Simulation summary

crystal & space group & theory & result \\
\hline
Li2MgAg3 & P-3m1 & GGA-PBE & resistivity times mean free path, ρλ (in the basal plane) 9.757 10⁻¹⁶ Ω m²; resistivity times mean free path, ρλ (along c) 9.994 10⁻¹⁶ Ω m²; energy of mixing from MgAg and LiAg in the Pm-3m structure 1.754 meV/atom \\
L10 PdPt & P4/mmm & GGA-PBE & resistivity times mean free path, ρλ (in the basal plane) 4.208 10⁻¹⁶ Ω m²; resistivity times mean free path, ρλ (along c) 4.457 10⁻¹⁶ Ω m² \\